Relaxed structures from a DFT study of interstitial H near the interface of Al2O3 on Ge(001)

They can include metastable forms and reference structures, such as a clean host or a free molecule. Learned potentials proposed many of the starting structures, and made any amorphous part.

A periodic cell (Al52Ge96H5O90, charge +1), relaxed in r2SCAN:
243
Lattice="11.3521 0 0 0 11.3521 0 0.9681 0.4424 29.8057" pbc="T T T"
O 8.527 8.754 0.079
Ge 5.033 10.587 0.41
Ge 2.066 1.96 0.51
Ge 4.402 4.237 0.479
Ge 7.479 1.436 0.678
Ge 10.607 4.901 0.729
Ge 1.088 6.559 0.816
Ge 7.471 7.452 0.842
Ge 9.881 9.718 0.878
Ge 3.373 0.339 1.878
Ge 5.99 2.955 1.91
Ge 0.315 3.055 1.903
Ge 3.097 5.764 1.948
Ge 5.849 8.824 1.969
Ge 8.871 5.876 2.104
Ge 0.257 8.496 2.068
Ge 8.787 0.089 2.178
Ge 1.78 10.153 3.201
Ge 4.489 7.284 3.319
Ge 10.305 1.581 3.369
Ge 7.36 4.434 3.357
Ge 4.653 1.62 3.488
Ge 1.78 4.329 3.45
Ge 7.354 10.028 3.531
Ge 10.21 7.257 3.619
Ge 3.115 8.725 4.741
Ge 0.396 0.174 4.755
Ge 8.833 3.01 4.762
Ge 5.966 5.892 4.761
Ge 6.009 0.165 4.895
Ge 3.191 2.982 4.892
Ge 0.346 5.778 4.858
Ge 8.8 8.685 4.963
Ge 7.452 1.603 6.244
Ge 10.245 4.395 6.24
Ge 4.593 4.472 6.232
Ge 1.737 7.288 6.204
Ge 4.55 10.093 6.23
Ge 10.295 10.147 6.226
Ge 1.764 1.56 6.27
Ge 7.374 7.237 6.29
Ge 6.025 3.042 7.632
Ge 3.17 5.891 7.632
Ge 0.326 8.69 7.633
Ge 3.181 0.157 7.68
Ge 8.887 0.205 7.655
Ge 0.321 3 7.657
Ge 8.843 5.827 7.661
Ge 5.974 8.699 7.665
Ge 1.745 4.466 9.047
Ge 7.447 10.123 9.048
Ge 4.613 1.619 9.062
Ge 10.272 1.61 9.099
Ge 7.441 4.419 9.079
Ge 4.567 7.29 9.076
Ge 10.268 7.267 9.066
Ge 1.747 10.095 9.054
Ge 6.022 5.873 10.439
Ge 0.366 0.182 10.462
Ge 6.069 0.223 10.473
Ge 3.163 3.04 10.464
Ge 8.85 3.016 10.517
Ge 0.347 5.873 10.512
Ge 3.142 8.699 10.483
Ge 8.863 8.699 10.478
Ge 4.591 4.492 11.843
Ge 4.611 10.133 11.805
Ge 1.741 1.609 11.896
Ge 10.301 4.405 11.921
Ge 7.424 7.268 11.87
Ge 10.3 10.153 11.868
Ge 7.475 1.605 11.978
Ge 1.757 7.308 11.957
Ge 5.95 8.683 13.227
Ge 5.987 3.103 13.281
Ge 8.858 5.844 13.288
Ge 3.266 5.931 13.326
Ge 3.235 11.54 13.269
Ge 8.992 0.201 13.378
Ge 11.646 2.926 13.393
Ge 11.696 8.8 13.364
Ge 1.838 4.397 14.615
Ge 7.396 10.126 14.551
Ge 4.676 1.57 14.692
Ge 10.209 7.352 14.683
Ge 7.442 4.433 14.755
Ge 4.4 7.583 14.779
Ge 1.761 10.302 14.788
Ge 10.15 1.721 15.041
Ge 11.623 5.768 15.826
Ge 6.452 0.509 15.927
Ge 6.162 6.204 15.913
Ge 8.55 8.605 16.023
Ge 3.116 2.862 16.082
Ge 7.84 2.544 16.395
Ge 0.621 0.52 16.483
H 3.875 8.805 16.618
O 7.455 7.263 16.671
H 10.813 4.947 16.852
O 1.268 6.843 16.976
O 1.776 1.925 17.082
Ge 1.55 8.773 17.073
H 5.941 11.489 17.308
O 6.336 3.145 17.385
O 9.077 9.496 17.418
O 3.486 9.004 17.51
O 3.558 3.566 17.664
O 5.731 5.868 17.673
O 11.834 10.887 17.959
O 8.659 2.31 18.06
O 6.407 9.125 18.18
Al 5.213 4.255 18.387
Al 6.567 7.31 18.512
Al 1.829 3.084 18.59
Al 0.876 6.6 18.685
Al 4.764 9.148 18.761
O 1.598 4.982 18.898
O 1.14 8.398 18.9
Al 7.005 2.402 18.992
O 11.394 2.954 19.024
Al 8.279 9.342 18.99
O 5.726 1.274 19.221
O 10.693 6.133 19.434
O 8.087 7.552 19.397
Al 11.539 9.908 19.436
Al 9.814 2.167 19.533
O 5.023 7.647 19.604
O 6.574 3.955 19.726
O 4.334 4.778 19.842
O 10.014 9.119 19.867
O 4.393 10.389 19.938
O 7.643 10.619 20.048
Al 11.198 4.466 20.103
O 2.49 2.95 20.241
Al 5.975 11.302 20.229
O 8.071 1.846 20.359
Al 2.685 4.856 20.376
Al 9.702 7.39 20.361
O 10.242 0.587 20.503
O 9.745 3.664 20.709
O 1.312 10.659 20.704
O 2.848 6.587 21.012
Al 5.598 4.401 21.149
Al 3.06 10.462 21.138
Al 4.471 7.458 21.288
O 1.046 4.88 21.363
Al 8.462 11.613 21.38
Al 8.381 3.067 21.637
Al 11.565 0.431 21.686
O 5.592 6.096 21.737
O 11.156 7.346 21.732
O 8.738 6.942 21.839
Al 2.703 2.357 21.901
O 3.428 0.625 22.045
Al 1.359 6.537 21.983
O 3.474 8.958 22.013
O 6.263 11.542 21.989
O 4.532 3.284 22.074
O 6.222 8.488 22.113
O 0.933 1.878 22.325
O 7.234 4.182 22.337
Al 7.026 6.948 22.307
O 8.827 1.615 22.581
O 8.473 10.291 22.692
Al 4.908 0.585 23.08
Al 10.011 7.074 23.074
Al 6.747 9.81 23.152
O 11.248 10.861 23.168
O 2.555 3.214 23.516
O 1.751 6.646 23.619
Al 4.275 3.437 23.837
Al 3.835 9.041 23.778
O 5.1 10.349 23.851
O 7.38 6.412 23.965
Al 9.741 10.217 23.999
Al 0.873 2.672 24.074
Al 7.096 4.554 24.109
O 10.382 5.757 24.229
O 9.986 8.425 24.187
O 4.825 1.809 24.326
Al 8.858 1.802 24.305
O 10.281 2.87 24.427
O 4.44 7.566 24.365
O 5.293 4.749 24.532
O 7.368 2.737 24.569
O 2.572 9.997 24.641
Al 1.029 10.89 24.582
Al 12.125 5.896 24.751
O 7.126 9.084 24.856
O 9.008 11.534 25.008
O 1.301 1.211 25.062
O 0.858 4.211 25.196
Al 9.928 4.375 25.402
Al 4.895 6.322 25.445
Al 7.642 7.431 25.395
O 11.193 10.042 25.591
O 8.149 4.691 25.674
Al 10.713 8.233 25.962
Al 5.17 1.445 26.074
O 12.009 6.959 26.152
O 6.572 11.703 26.192
Al 7.3 3.22 26.339
Al 6.421 9.945 26.302
O 9.045 7.615 26.428
Al 3.231 10.127 26.376
O 3.715 0.556 26.458
O 6.333 6.859 26.479
O 2.763 3.081 26.659
O 3.757 5.861 26.713
Al 2.122 1.425 26.777
O 5.656 2.957 26.825
Al 8.387 11.653 26.756
O 8.515 2.124 26.901
Al 0.904 3.82 26.977
O 2.748 8.486 26.959
O 4.868 9.573 26.95
O 10.442 4.037 27.055
O 1.685 10.951 27.225
Al 2.14 6.816 27.28
O 7.915 9.935 27.341
O 11.932 2.147 27.496
Al 11.26 10.553 27.458
Al 3.459 4.335 27.619
O 9.977 11.722 27.591
O 10.718 8.883 27.671
Al 10.137 2.257 27.774
O 1.77 5.072 27.874
Al 8.989 8.647 27.973
Al 6.405 6.809 28.29
Al 3.886 8.595 28.432
O 6.242 5.169 28.862
O 8.01 7.438 28.916
H 5.545 10.54 28.869
O 2.616 1.352 28.976
O 2.566 7.307 28.973
Al 2.138 11.03 28.999
O 5.261 7.785 29.07
H 10.98 5.08 29.165
O 11.774 10.79 29.305
O 9.61 2.607 29.427
O 3.961 3.769 29.361
O 3.303 9.908 29.443
O 7.331 0.758 29.642

A periodic cell (Al52Ge96H5O90, net moment 1 μB), relaxed in r2SCAN:
243
Lattice="11.3521 0 0 0 11.3521 0 0.9681 0.4424 29.8057" pbc="T T T"
O 8.52 8.745 0.077
Ge 5.015 10.574 0.402
Ge 2.06 1.956 0.51
Ge 4.397 4.228 0.472
Ge 7.479 1.422 0.674
Ge 10.587 4.876 0.711
Ge 1.071 6.536 0.8
Ge 7.457 7.442 0.824
Ge 9.877 9.705 0.867
Ge 3.352 0.317 1.878
Ge 5.975 2.935 1.907
Ge 0.291 3.034 1.9
Ge 3.074 5.737 1.946
Ge 5.822 8.8 1.96
Ge 8.846 5.85 2.088
Ge 0.24 8.468 2.062
Ge 8.769 0.062 2.181
Ge 1.751 10.121 3.199
Ge 4.461 7.256 3.315
Ge 10.279 1.555 3.37
Ge 1.752 4.305 3.449
Ge 7.336 4.411 3.354
Ge 4.63 1.598 3.483
Ge 7.324 10.002 3.525
Ge 10.182 7.231 3.606
Ge 3.074 8.684 4.747
Ge 0.357 0.13 4.759
Ge 8.797 2.977 4.769
Ge 5.928 5.856 4.766
Ge 5.971 0.133 4.898
Ge 3.155 2.946 4.894
Ge 0.308 5.745 4.859
Ge 8.764 8.648 4.96
Ge 4.553 4.431 6.239
Ge 10.21 4.359 6.24
Ge 1.69 7.246 6.22
Ge 4.506 10.053 6.223
Ge 10.245 10.108 6.236
Ge 1.727 1.512 6.263
Ge 7.409 1.567 6.254
Ge 7.336 7.201 6.286
Ge 8.826 0.157 7.677
Ge 0.277 2.942 7.651
Ge 5.97 2.993 7.658
Ge 3.121 5.836 7.651
Ge 8.799 5.785 7.662
Ge 0.267 8.647 7.659
Ge 5.925 8.658 7.663
Ge 3.126 11.447 7.683
Ge 4.553 1.54 9.072
Ge 10.228 1.561 9.1
Ge 1.696 4.388 9.054
Ge 7.399 4.381 9.083
Ge 10.196 7.22 9.09
Ge 4.517 7.256 9.073
Ge 1.69 10.051 9.075
Ge 7.372 10.073 9.069
Ge 5.973 5.839 10.438
Ge 3.088 2.932 10.484
Ge 8.801 2.965 10.52
Ge 11.65 5.805 10.505
Ge 3.069 8.621 10.502
Ge 8.779 8.66 10.516
Ge 5.989 11.507 10.528
Ge 11.626 11.468 10.489
Ge 4.557 4.398 11.78
Ge 1.658 1.516 11.949
Ge 10.244 4.358 11.922
Ge 7.332 7.227 11.926
Ge 10.265 10.037 11.904
Ge 4.482 10.078 11.857
Ge 7.434 1.554 11.986
Ge 1.62 7.286 11.963
Ge 3.131 5.764 13.19
Ge 5.979 3.098 13.277
Ge 8.844 5.825 13.305
Ge 5.846 8.669 13.306
Ge 11.546 2.865 13.434
Ge 3.156 11.513 13.355
Ge 8.936 11.476 13.382
Ge 0.461 8.925 13.458
Ge 1.774 4.332 14.62
Ge 10.234 7.391 14.577
Ge 7.332 10.095 14.607
Ge 4.677 1.584 14.666
Ge 7.496 4.357 14.747
Ge 4.431 7.166 14.699
Ge 10.13 1.586 15.088
Ge 2.243 10.505 15.399
Ge 11.675 5.877 15.782
Ge 6.419 0.518 15.958
Ge 6.263 6.07 15.974
Ge 8.585 8.577 16.002
Ge 3.118 2.856 16.096
Ge 2.757 8.247 16.208
H 3.464 10.986 16.28
Ge 7.916 2.48 16.388
Ge 0.598 0.523 16.618
O 7.471 7.25 16.643
O 1.413 7.028 16.798
H 10.964 5.164 16.948
O 1.745 2.029 17.103
H 5.873 11.538 17.335
O 6.402 3.148 17.378
O 9.118 9.49 17.369
O 3.617 3.598 17.636
O 3.633 8.64 17.622
O 5.802 5.853 17.711
O 8.717 2.317 18.059
O 11.659 11.104 18.14
O 6.495 9.141 18.197
Al 5.258 4.243 18.399
Al 6.64 7.329 18.544
Al 1.835 3.204 18.577
Al 0.968 6.768 18.576
Al 4.82 9.097 18.743
O 1.705 5.118 18.804
Al 7.056 2.412 18.988
O 11.407 3.087 19.004
Al 8.348 9.371 18.973
O 1.209 8.356 19.145
O 5.775 1.285 19.222
O 10.748 6.206 19.343
O 8.178 7.567 19.37
Al 11.665 9.818 19.382
Al 9.876 2.22 19.544
O 6.614 3.957 19.733
O 5.186 7.648 19.67
O 4.38 4.792 19.84
O 10.044 9.19 19.853
O 4.449 10.377 19.903
O 7.7 10.653 20.04
Al 11.184 4.588 20.064
O 2.499 3.036 20.223
Al 6.016 11.288 20.206
Al 2.719 4.954 20.332
Al 9.792 7.45 20.328
O 8.111 1.884 20.352
O 10.263 0.695 20.567
O 9.766 3.734 20.711
O 1.357 10.696 20.701
Al 5.628 4.417 21.146
O 2.968 6.599 21.09
Al 3.096 10.472 21.082
O 1.068 4.986 21.287
Al 4.56 7.487 21.32
Al 8.543 11.651 21.348
Al 8.408 3.103 21.623
Al 11.622 0.441 21.66
O 11.173 7.395 21.724
O 5.648 6.092 21.771
O 8.779 6.972 21.817
Al 2.733 2.396 21.863
Al 1.405 6.633 21.932
O 3.452 0.651 22.007
O 3.524 8.999 22.012
O 6.256 11.505 21.986
O 4.579 3.276 22.064
O 6.241 8.489 22.147
O 0.972 1.898 22.322
Al 7.082 6.958 22.301
O 7.268 4.196 22.355
O 8.804 1.65 22.585
O 8.497 10.326 22.681
Al 4.907 0.598 23.06
Al 10.04 7.1 23.056
Al 6.76 9.861 23.121
O 11.266 10.888 23.162
O 2.581 3.253 23.494
O 1.721 6.711 23.597
Al 4.303 3.453 23.812
Al 3.855 9.07 23.767
O 5.114 10.379 23.882
Al 0.905 2.688 24.048
O 7.414 6.426 23.968
Al 9.754 10.242 23.978
Al 7.117 4.572 24.112
O 10.386 5.777 24.23
O 10.002 8.448 24.185
O 4.83 1.821 24.319
Al 8.863 1.822 24.295
O 10.291 2.884 24.435
O 4.438 7.595 24.383
O 5.31 4.763 24.533
O 7.372 2.747 24.594
O 2.585 10.012 24.643
Al 1.045 10.906 24.562
Al 12.132 5.916 24.724
O 7.143 9.112 24.848
O 9.023 11.557 25.011
O 1.32 1.227 25.055
O 0.876 4.23 25.182
Al 9.937 4.393 25.397
Al 4.907 6.336 25.432
Al 7.653 7.461 25.38
O 11.218 10.059 25.591
O 8.16 4.701 25.689
Al 10.726 8.247 25.946
Al 5.173 1.464 26.06
O 12.021 6.965 26.147
O 6.577 11.725 26.198
Al 7.302 3.234 26.349
Al 6.423 9.966 26.281
O 9.054 7.627 26.42
Al 3.245 10.134 26.366
O 3.725 0.565 26.462
O 6.344 6.878 26.471
O 2.768 3.082 26.651
O 3.776 5.869 26.712
Al 2.127 1.427 26.76
O 5.647 2.977 26.832
Al 8.392 11.67 26.751
O 8.504 2.139 26.946
Al 0.92 3.826 26.959
O 2.761 8.494 26.963
O 4.88 9.588 26.966
O 10.458 4.044 27.053
O 1.696 10.957 27.23
Al 2.152 6.818 27.266
O 7.916 9.95 27.338
Al 11.267 10.563 27.439
O 11.943 2.155 27.495
Al 3.483 4.33 27.599
O 9.986 11.734 27.589
O 10.72 8.896 27.665
Al 10.146 2.268 27.773
O 1.789 5.071 27.867
Al 8.988 8.655 27.951
Al 6.398 6.815 28.275
Al 3.889 8.603 28.432
O 6.243 5.176 28.866
O 8.005 7.443 28.899
H 5.542 10.539 28.851
O 2.619 1.348 28.982
O 2.557 7.313 28.969
Al 2.139 11.027 28.996
H 10.97 5.051 29.144
O 5.255 7.779 29.075
O 11.774 10.79 29.309
O 9.627 2.596 29.444
O 3.963 3.76 29.359
O 3.302 9.907 29.459
O 7.322 0.745 29.653

A periodic cell (Al52Ge96H5O90, net moment 1 μB), relaxed in r2SCAN:
243
Lattice="11.3521 0 0 0 11.3521 0 0.9681 0.4424 29.8057" pbc="T T T"
O 8.515 8.738 0.08
Ge 5.023 10.559 0.4
Ge 2.062 1.949 0.508
Ge 4.398 4.219 0.473
Ge 7.474 1.408 0.676
Ge 10.591 4.862 0.71
Ge 1.072 6.522 0.802
Ge 7.459 7.428 0.828
Ge 9.876 9.693 0.873
Ge 3.356 0.301 1.869
Ge 5.971 2.915 1.902
Ge 0.292 3.018 1.897
Ge 3.075 5.722 1.944
Ge 5.825 8.784 1.961
Ge 8.85 5.833 2.086
Ge 0.237 8.449 2.06
Ge 8.766 0.047 2.177
Ge 1.759 10.096 3.19
Ge 7.34 4.387 3.347
Ge 4.465 7.236 3.315
Ge 10.282 1.534 3.365
Ge 1.758 4.282 3.448
Ge 4.633 1.573 3.484
Ge 7.331 9.98 3.527
Ge 10.188 7.207 3.609
Ge 0.365 0.104 4.735
Ge 3.08 8.66 4.741
Ge 8.799 2.952 4.759
Ge 5.933 5.829 4.752
Ge 5.979 0.108 4.894
Ge 3.158 2.918 4.887
Ge 0.315 5.721 4.854
Ge 8.768 8.622 4.956
Ge 1.728 1.476 6.25
Ge 10.214 4.33 6.232
Ge 4.564 4.401 6.229
Ge 1.702 7.216 6.219
Ge 4.516 10.023 6.221
Ge 10.262 10.082 6.22
Ge 7.418 1.54 6.253
Ge 7.341 7.167 6.277
Ge 0.277 2.901 7.628
Ge 5.977 2.966 7.647
Ge 3.134 5.8 7.639
Ge 8.801 5.75 7.649
Ge 0.276 8.618 7.642
Ge 5.932 8.618 7.649
Ge 8.848 0.126 7.657
Ge 3.137 11.424 7.666
Ge 1.709 4.328 9.025
Ge 7.393 10.036 9.037
Ge 4.558 1.514 9.064
Ge 10.235 1.532 9.102
Ge 7.41 4.345 9.082
Ge 4.538 7.205 9.072
Ge 10.207 7.185 9.07
Ge 1.705 10.018 9.058
Ge 11.651 5.734 10.449
Ge 5.987 5.788 10.446
Ge 3.094 2.899 10.477
Ge 8.801 2.929 10.522
Ge 3.104 8.605 10.469
Ge 8.773 8.606 10.482
Ge 6.025 11.482 10.475
Ge 11.673 11.455 10.468
Ge 4.564 4.346 11.799
Ge 4.552 10.043 11.813
Ge 10.209 10.075 11.829
Ge 10.263 4.315 11.917
Ge 1.704 7.16 11.871
Ge 7.355 7.179 11.931
Ge 1.684 1.485 11.974
Ge 7.419 1.52 11.985
Ge 3.183 5.738 13.225
Ge 11.582 8.608 13.191
Ge 5.926 2.997 13.304
Ge 8.832 5.74 13.297
Ge 5.881 8.64 13.284
Ge 3.195 11.405 13.311
Ge 11.557 2.839 13.44
Ge 8.938 11.477 13.376
Ge 1.806 4.296 14.627
Ge 1.771 9.848 14.593
Ge 7.35 10.077 14.592
Ge 4.628 1.465 14.749
Ge 4.52 7.137 14.733
Ge 10.186 7.27 14.667
Ge 7.468 4.288 14.758
Ge 10.059 1.627 15.094
H 1.309 10.999 15.739
Ge 11.771 5.867 15.823
Ge 6.447 0.475 15.986
Ge 6.321 6.04 15.986
Ge 8.579 8.588 16.019
Ge 3.133 2.845 16.139
Ge 2.829 8.269 16.117
Ge 7.923 2.463 16.388
O 7.5 7.247 16.67
Ge 11.835 0.683 16.805
O 1.492 7.059 16.818
H 11.058 5.18 17.002
O 1.782 2.064 17.207
O 6.409 3.16 17.386
O 3.566 9.131 17.417
O 9.118 9.5 17.383
H 5.931 11.467 17.365
O 3.646 3.643 17.64
O 5.808 5.871 17.718
O 8.723 2.32 18.07
O 6.464 9.168 18.179
O 11.665 11.125 18.252
Al 5.268 4.262 18.409
Al 6.596 7.371 18.543
Al 1.839 3.252 18.621
Al 0.984 6.788 18.593
Al 4.761 9.191 18.659
O 1.718 5.142 18.825
Al 7.055 2.425 18.99
O 11.401 3.113 19.034
Al 8.348 9.389 18.987
O 5.777 1.295 19.219
O 1.253 8.364 19.181
O 10.747 6.229 19.347
O 8.13 7.598 19.398
Al 11.681 9.807 19.447
Al 9.863 2.243 19.575
O 5.047 7.702 19.568
O 6.611 3.967 19.744
O 4.379 4.817 19.843
O 10.046 9.185 19.862
O 4.436 10.411 19.904
O 7.699 10.671 20.045
Al 11.168 4.614 20.092
Al 6.011 11.302 20.21
O 2.503 3.068 20.254
Al 9.773 7.456 20.34
O 8.103 1.905 20.364
Al 2.725 4.977 20.363
O 10.251 0.721 20.599
O 9.747 3.763 20.732
O 1.351 10.7 20.754
O 2.961 6.618 21.11
Al 3.098 10.5 21.098
Al 5.625 4.446 21.151
O 1.059 5.01 21.302
Al 4.543 7.532 21.272
Al 8.526 0.323 21.368
Al 8.383 3.127 21.637
Al 11.612 0.463 21.687
O 5.655 6.147 21.705
O 11.164 7.412 21.733
O 8.774 6.98 21.825
Al 2.73 2.42 21.889
Al 1.397 6.656 21.947
O 3.455 0.68 22.017
O 3.524 9.02 22.011
O 6.259 11.531 21.987
O 4.568 3.318 22.078
O 6.242 8.526 22.113
O 0.969 1.92 22.338
Al 7.073 6.99 22.295
O 7.243 4.226 22.361
O 8.778 1.677 22.602
O 8.492 10.346 22.691
Al 4.91 0.619 23.068
Al 10.034 7.116 23.067
Al 6.755 9.878 23.123
O 11.254 10.911 23.183
O 2.578 3.27 23.517
O 1.71 6.736 23.612
Al 4.299 3.474 23.829
Al 3.849 9.085 23.768
O 5.11 10.395 23.877
O 7.396 6.45 23.963
Al 9.746 10.26 23.995
Al 0.899 2.703 24.068
Al 7.108 4.597 24.122
O 10.378 5.791 24.236
O 9.992 8.464 24.192
O 4.83 1.84 24.326
Al 8.852 1.842 24.313
O 10.284 2.899 24.447
O 4.439 7.614 24.386
O 5.303 4.788 24.539
O 7.363 2.775 24.603
O 2.579 10.025 24.646
Al 1.038 10.921 24.579
Al 12.124 5.931 24.735
O 7.134 9.126 24.847
O 9.011 11.574 25.022
O 1.314 1.241 25.07
O 0.867 4.247 25.194
Al 9.931 4.409 25.408
Al 4.898 6.358 25.441
Al 7.645 7.476 25.384
O 11.205 10.072 25.599
O 8.152 4.727 25.697
Al 10.716 8.26 25.955
Al 5.166 1.477 26.07
O 12.01 6.977 26.158
O 6.569 11.738 26.207
Al 6.417 9.978 26.286
Al 7.294 3.256 26.359
O 9.045 7.639 26.423
Al 3.239 10.143 26.371
O 3.719 0.575 26.465
O 6.337 6.891 26.475
O 2.762 3.093 26.657
O 3.768 5.88 26.716
Al 2.123 1.438 26.78
O 5.638 2.994 26.836
Al 8.382 11.683 26.764
O 8.498 2.155 26.947
Al 0.913 3.838 26.97
O 2.754 8.503 26.966
O 4.874 9.595 26.963
O 10.45 4.058 27.063
O 1.687 10.964 27.232
Al 2.143 6.828 27.273
O 7.91 9.958 27.341
Al 11.257 10.574 27.45
O 11.935 2.168 27.506
Al 3.478 4.341 27.605
O 9.978 11.747 27.598
O 10.711 8.907 27.671
Al 10.138 2.28 27.782
O 1.785 5.082 27.874
Al 8.98 8.662 27.961
Al 6.394 6.817 28.28
Al 3.882 8.607 28.436
O 6.238 5.177 28.864
O 8.001 7.441 28.9
H 5.549 10.517 28.852
O 2.615 1.349 28.972
O 2.551 7.321 28.973
Al 2.133 11.028 28.999
H 10.969 5.038 29.146
O 5.249 7.783 29.076
O 11.769 10.792 29.314
O 3.959 3.758 29.358
O 9.617 2.601 29.451
O 3.299 9.913 29.461
O 7.326 0.732 29.64
